When Na2NiH4 (I4/mmm, #139) is calculated with PET-OMat-S (machine-learned potential), the elastic constant C44 is 27.24 GPa, the Poisson's ratio (Voigt–Reuss–Hill average) is 0.205, the vL (polycrystal) is 5.453 km s⁻¹, the transverse wave speed cT in a polycrystalline solid is 3.321 km s⁻¹ and the Debye temperature from elastic constants is 511.0 K.
We ran HSE06 hybrid DFT on Li4IrO4 (I4/m, #87) (remark: not the ground state) and found that its V/N is 10 Å³/atom.
We ran r2SCAN+D4 on C14H4Se12 (P2_1, #4) (remark: doubtful: it includes the strain energy of another functional's geometry) and found that its ΔEf is 0.5 eV atom⁻¹.
We ran sX-LDA on TlCdCrI6 (P312) and found that its maximum atom-resolved spin moment is 3.661 μB.
When EuHg (R-3m, #166) is calculated with PBEsol+D3(BJ)+U (remark: doubtful: it includes the strain energy of another functional's geometry), the total energy with respect to the CsCl structure type is 249.8 meV/atom.
When Li2CoCrO4 (C2/m) (+1.5% uniaxial strain along [001], other dimensions held) is calculated with WC, the maximum atom-resolved spin moment is 2.490 μB.
We ran SCAN on MgLa2SiO6 (R-3, #148) (-3.6% biaxial strain in the (0001) plane, other dimensions held) and found that its me* is 0.58 mₑ.
We ran GGA-PBEsol on Zr2Co2Li (Immm, #71) (-3% uniaxial strain along [010], other dimensions held) and found that its calculated bandgap is 0.0 eV.
When Cd4SSe2Te (P-4m2, #115) (+0.5% uniaxial strain along [001]) is calculated with GGA-PBEsol, the me* is 0.05 mₑ.
When Ca2LaAsO6 (P2_1/c, #14) is calculated with MACE-MPA-0 (machine-learned potential), the V/N is 13 Å³/atom.
When TaNb2Si2 (P4/mbm, #127) is calculated with TPSS (remark: doubtful: it includes the strain energy of another functional's geometry), the ΔEf is -0.7 eV atom⁻¹.
When K4PdP2 (R-3m, #166) is calculated with PET-OMat-S (machine-learned potential), the compression modulus is 17 GPa.
When Cu4PdSn (C2) is calculated with HSE06 hybrid DFT, the calculated bandgap is 0.0 eV.
We ran SOGGA on NiIrCu6 (P4/mmm, #123) (+1% biaxial strain in the (001) plane) and found that its calculated bandgap is 0.0 eV.
When Cr2NiCu (P4/mmm) (on the lattice of Cr2PtCu) is calculated with GGA-PBEsol, the mean nearest-neighbour (NN) spacing is 2.548 Å and the ⟨d⟩ from the Ni site to its 12 NNs is 2.619 Å.
When VTiSi4 (F222, #22) (+1.5% biaxial strain in the (001) plane) is calculated with GGA-PBEsol, the density of states N(E) averaged over approximately EF ± 0.2 eV is 0.335 states/eV per atom, the energy difference ΔE with respect to the unstrained lattice is 6.565 meV/atom and the mean in-plane stress σ∥ (positive = tensile) is 5.143 GPa.